Calculated properties

compound, space group, method, result
Tb₃Co₂Ge₃, Cmcm, GGA-PBE, atomic volume 19.3 Å³ per atom
ordered Ga₀.₅Al₀.₅Ru, Fm-3m, GGA-PBE, D(E) averaged from about 0.2 eV below to about 0.2 eV above E_F 0.822 states/eV per atom; mean Fermi velocity ⟨v_F⟩ 5.050 10⁵ m/s